| crystal | space group | method | result |
|---|---|---|---|
| lithium bismuth manganese fluoride LiBiMnF₆ | No. 163 | r²SCAN+U | Bi 6s PDOS per atom integrated over occupied states 1.9; mean energy of the filled bismuth 6s states measured from the valence band edge -8.65 eV; Bi 6p PDOS per atom integrated over occupied states 0.9; mean energy of the filled bismuth 6p states measured from the valence band edge -5.64 eV; Mn 3d PDOS per atom integrated over occupied states 5.1; mean energy of the filled manganese 3d states measured from the valence band edge -1.75 eV |
| Cs2NpO2Br4 | C2/m | r²SCAN+U | Cs 5p PDOS per atom integrated over occupied states 6.0; mean energy of the filled cesium 5p states measured from the valence band edge -6.59 eV; Np 6d PDOS per atom integrated over occupied states 1.8; mean energy of the filled neptunium 6d states measured from the valence band edge -2.98 eV; Np 5f PDOS per atom integrated over occupied states 3.8; mean energy of the filled neptunium 5f states measured from the valence band edge -1.71 eV |
| NbRhIrZn intermetallic | No. 216 | DFT (r2SCAN) | Nb 4d PDOS per atom integrated over occupied states 4.2; occupied Nb 4d band center relative to the Fermi level -3.89 eV; Rh 4d PDOS per atom integrated over occupied states 8.4; occupied Rh 4d band center relative to the Fermi level -3.39 eV; Ir 5d PDOS per atom integrated over occupied states 8.1; occupied Ir 5d band center relative to the Fermi level -3.68 eV |
| Y2Pd3Ga4Al | P-4m2 | DFT (r2SCAN) | Ga 4p PDOS per atom integrated over occupied states 2.3; occupied Ga 4p band center relative to the Fermi level -2.99 eV; Al 3p PDOS per atom integrated over occupied states 2.2; occupied Al 3p band center relative to the Fermi level -3.66 eV |
| type-I clathrate Ba₃NaSi₂₃ | - | DFT (r2SCAN) | Ba 5p PDOS per atom integrated over occupied states 6.0; occupied Ba 5p band center relative to the Fermi level -14.60 eV; Si 3p PDOS per atom integrated over occupied states 3.0; occupied Si 3p band center relative to the Fermi level -4.62 eV |
| La2MnAuC | P4/mmm | DFT (r2SCAN) | Au 5d PDOS per atom integrated over occupied states 9.6; occupied Au 5d band center relative to the Fermi level -4.71 eV; C 2p PDOS per atom integrated over occupied states 3.4; occupied C 2p band center relative to the Fermi level -2.46 eV |
| strontium lanthanum copper oxide Sr₃LaCu₂O₈ | No. 38 | DFT (r2SCAN) | O 2p PDOS per atom integrated over occupied states 5.1; occupied O 2p band center relative to the Fermi level -2.41 eV |
| C17H12I2N2O2 | C2 | r²SCAN+rVV10 | N 2p PDOS per atom integrated over occupied states 3.2; mean energy of the filled nitrogen 2p states measured from the valence band edge -5.83 eV; I 5p PDOS per atom integrated over occupied states 4.9; mean energy of the filled iodine 5p states measured from the valence band edge -2.06 eV |
| TlPd2Se3 | P-3m1 | DFT (r2SCAN) | Tl 6s PDOS per atom integrated over occupied states 1.8; mean energy of the filled thallium 6s states measured from the valence band edge -5.24 eV; Tl 6p PDOS per atom integrated over occupied states 1.1; Pd 4d PDOS per atom integrated over occupied states 8.9; mean energy of the filled palladium 4d states measured from the valence band edge -3.32 eV; Se 4p PDOS per atom integrated over occupied states 4.3 |
| LaYCr2O8 | I-4m2 | r²SCAN+U | La 5d PDOS per atom integrated over occupied states 1.1; mean energy of the filled lanthanum 5d states measured from the valence band edge -4.61 eV; La 4f PDOS per atom integrated over occupied states 0.2; mean energy of the filled lanthanum 4f states measured from the valence band edge -3.67 eV; Y 4d PDOS per atom integrated over occupied states 1.1; mean energy of the filled yttrium 4d states measured from the valence band edge -4.65 eV |
| BaIrPd₂Ga₄ intermetallic | No. 166 | DFT (r2SCAN) | Ba 5p PDOS per atom integrated over occupied states 5.9; occupied Ba 5p band center relative to the Fermi level -13.62 eV; Ir 5d PDOS per atom integrated over occupied states 8.1; occupied Ir 5d band center relative to the Fermi level -3.07 eV; Pd 4d PDOS per atom integrated over occupied states 9.3; occupied Pd 4d band center relative to the Fermi level -3.52 eV |
| SrPb2USe6 | R3 | r²SCAN+rVV10 | Se 4p PDOS per atom integrated over occupied states 4.5; mean energy of the filled selenium 4p states measured from the valence band edge -1.72 eV |
| MgRuIn₄ intermetallic | No. 140 | DFT (r2SCAN) | Ru 4d PDOS per atom integrated over occupied states 7.7; occupied Ru 4d band center relative to the Fermi level -1.79 eV; In 5s PDOS per atom integrated over occupied states 1.2; occupied In 5s band center relative to the Fermi level -5.36 eV; In 5p PDOS per atom integrated over occupied states 2.1; occupied In 5p band center relative to the Fermi level -3.12 eV |
| C₉H₁₄O₆ | No. 4 | r²SCAN+rVV10 | C 2p PDOS per atom integrated over occupied states 2.6; mean energy of the filled carbon 2p states measured from the valence band edge -5.07 eV; H 1s PDOS per atom integrated over occupied states 0.6; mean energy of the filled hydrogen 1s states measured from the valence band edge -5.39 eV; O 2p PDOS per atom integrated over occupied states 4.7; mean energy of the filled oxygen 2p states measured from the valence band edge -3.80 eV |
| V₄Mo₃Ru intermetallic | No. 123 | DFT (r2SCAN) | V 3d PDOS per atom integrated over occupied states 3.8; occupied V 3d band center relative to the Fermi level -1.98 eV; Mo 4d PDOS per atom integrated over occupied states 5.4; occupied Mo 4d band center relative to the Fermi level -2.39 eV; Ru 4d PDOS per atom integrated over occupied states 7.3; occupied Ru 4d band center relative to the Fermi level -3.12 eV |
| Sc4IrCu3 | P4/mmm | DFT (r2SCAN) | Sc 3d PDOS per atom integrated over occupied states 1.9; occupied Sc 3d band center relative to the Fermi level -2.20 eV; Ir 5d PDOS per atom integrated over occupied states 8.1; occupied Ir 5d band center relative to the Fermi level -3.04 eV; Cu 3d PDOS per atom integrated over occupied states 9.7; occupied Cu 3d band center relative to the Fermi level -3.34 eV |
| SrMn2Si2 | I4/mmm | DFT (r2SCAN) | Mn 3d PDOS per atom integrated over occupied states 5.6; occupied Mn 3d band center relative to the Fermi level -3.19 eV; Si 3p PDOS per atom integrated over occupied states 3.6; occupied Si 3p band center relative to the Fermi level -2.81 eV |
| titanium ruthenium germanide Ti₃Ru₄Ge | No. 47 | DFT (r2SCAN) | Ge 4p PDOS per atom integrated over occupied states 2.8; occupied Ge 4p band center relative to the Fermi level -4.64 eV |
| Ag₂Br₂HgTe | No. 36 | r²SCAN+rVV10 | Ag 4d PDOS per atom integrated over occupied states 9.9; mean energy of the filled silver 4d states measured from the valence band edge -2.84 eV; Hg 5d PDOS per atom integrated over occupied states 9.9; mean energy of the filled mercury 5d states measured from the valence band edge -6.80 eV; Te 5s PDOS per atom integrated over occupied states 1.9; mean energy of the filled tellurium 5s states measured from the valence band edge -11.19 eV |
| Sr2AgAu6Ga | C2/m | DFT (r2SCAN) | Ag 4d PDOS per atom integrated over occupied states 9.9; occupied Ag 4d band center relative to the Fermi level -4.85 eV; Au 5d PDOS per atom integrated over occupied states 9.8; occupied Au 5d band center relative to the Fermi level -4.63 eV; Ga 4s PDOS per atom integrated over occupied states 1.5; occupied Ga 4s band center relative to the Fermi level -6.87 eV |
| hafnium zirconium palladium arsenide Hf₂ZrPd₄As₄ | No. 6 | DFT (r2SCAN) | Hf 5d PDOS per atom integrated over occupied states 3.0; occupied Hf 5d band center relative to the Fermi level -3.23 eV; Zr 4d PDOS per atom integrated over occupied states 3.1; occupied Zr 4d band center relative to the Fermi level -2.97 eV; Pd 4d PDOS per atom integrated over occupied states 9.2; occupied Pd 4d band center relative to the Fermi level -3.74 eV |
| copper palladium selenide CuPdSe₄ | No. 13 | DFT (r2SCAN) | Cu 3d PDOS per atom integrated over occupied states 9.6; occupied Cu 3d band center relative to the Fermi level -2.56 eV; Pd 4d PDOS per atom integrated over occupied states 8.9; occupied Pd 4d band center relative to the Fermi level -2.90 eV; Se 4p PDOS per atom integrated over occupied states 4.3; occupied Se 4p band center relative to the Fermi level -3.41 eV |
| Co₄FeLa₃O₁₅Sr₂ | No. 160 | r²SCAN+U | Fe 3d PDOS per atom integrated over occupied states 5.6; occupied Fe 3d band center relative to the Fermi level -6.15 eV; O 2p PDOS per atom integrated over occupied states 5.0; occupied O 2p band center relative to the Fermi level -2.91 eV |
| Cl₂Li₅PS₄ | No. 38 | DFT (r2SCAN) | P 3p PDOS per atom integrated over occupied states 2.8; S 3p PDOS per atom integrated over occupied states 4.8; mean energy of the filled sulfur 3p states measured from the valence band edge -1.97 eV; Cl 3p PDOS per atom integrated over occupied states 5.8; mean energy of the filled chlorine 3p states measured from the valence band edge -2.67 eV |
| Ba₃N₄O₉Si₆ | No. 143 | DFT (r2SCAN) | Ba 5p PDOS per atom integrated over occupied states 5.9; mean energy of the filled barium 5p states measured from the valence band edge -10.58 eV; Si 3p PDOS per atom integrated over occupied states 1.0; mean energy of the filled silicon 3p states measured from the valence band edge -4.66 eV; O 2p PDOS per atom integrated over occupied states 5.2; mean energy of the filled oxygen 2p states measured from the valence band edge -2.66 eV |
| AsFe₂PSr | No. 107 | DFT (r2SCAN) | Fe 3d PDOS per atom integrated over occupied states 6.8; occupied Fe 3d band center relative to the Fermi level -2.93 eV; As 4s PDOS per atom integrated over occupied states 1.7; occupied As 4s band center relative to the Fermi level -11.61 eV; As 4p PDOS per atom integrated over occupied states 4.3; occupied As 4p band center relative to the Fermi level -3.56 eV |
| Gd2YPt2CuIn3 | Amm2 | DFT (r2SCAN) | Gd 5d PDOS per atom integrated over occupied states 2.1; occupied Gd 5d band center relative to the Fermi level -2.60 eV; Gd 4f PDOS per atom integrated over occupied states 7.1; occupied Gd 4f band center relative to the Fermi level -5.28 eV; Y 4d PDOS per atom integrated over occupied states 2.0; occupied Y 4d band center relative to the Fermi level -2.51 eV |
| C₁₀H₁₂MoO₂S₄ | No. 2 | r²SCAN+rVV10 | O 2p PDOS per atom integrated over occupied states 4.4; mean energy of the filled oxygen 2p states measured from the valence band edge -6.72 eV; S 3p PDOS per atom integrated over occupied states 4.1; mean energy of the filled sulfur 3p states measured from the valence band edge -2.85 eV |
| BaNiP | P21/c | DFT (r2SCAN) | Ba 5p PDOS per atom integrated over occupied states 6.0; occupied Ba 5p band center relative to the Fermi level -13.91 eV; Ni 3d PDOS per atom integrated over occupied states 9.0; occupied Ni 3d band center relative to the Fermi level -2.13 eV; P 3p PDOS per atom integrated over occupied states 4.4; occupied P 3p band center relative to the Fermi level -3.38 eV |
| SrYPd₄ intermetallic | No. 216 | DFT (r2SCAN) | Y 4d PDOS per atom integrated over occupied states 1.9; occupied Y 4d band center relative to the Fermi level -2.52 eV; Pd 4d PDOS per atom integrated over occupied states 9.4; occupied Pd 4d band center relative to the Fermi level -2.87 eV |
| SrCuScTe3 | P21/m | r²SCAN+rVV10 | Cu 3d PDOS per atom integrated over occupied states 9.8; mean energy of the filled copper 3d states measured from the valence band edge -2.48 eV; Sc 3d PDOS per atom integrated over occupied states 1.7; mean energy of the filled scandium 3d states measured from the valence band edge -2.76 eV; Te 5s PDOS per atom integrated over occupied states 1.8; mean energy of the filled tellurium 5s states measured from the valence band edge -11.33 eV |
| calcium iridium boride Ca₃Ir₇B₂ | No. 166 | DFT (r2SCAN) | Ir 5d PDOS per atom integrated over occupied states 8.1; occupied Ir 5d band center relative to the Fermi level -2.92 eV; B 2p PDOS per atom integrated over occupied states 2.5; occupied B 2p band center relative to the Fermi level -4.97 eV |